First-principles data

DFT-r2SCAN run on Ir2B3(10-10) surface in P63/mmc, #194, 10.7 Å film finished: N(E) within ~0.2 eV of E_F = 0.236 states/eV per atom
vdW-DF2 run on Nb2IrPd, (110)-cut slab, about 8 Å thick, with Ta for the outermost Nb finished: N(E) within ~0.2 eV of E_F = 0.851 states/eV per atom
r2SCAN+SOC run on VMoC(11-20) surface in P3m1, #156, 5.9 Å film finished: N(E) within ~0.2 eV of E_F = 0.842 states/eV per atom
BEEF-vdW run on Sc6As2S(010) surface in C2/m, #12, 5.6 Å film finished: N(E) within ~0.2 eV of E_F = 1.252 states/eV per atom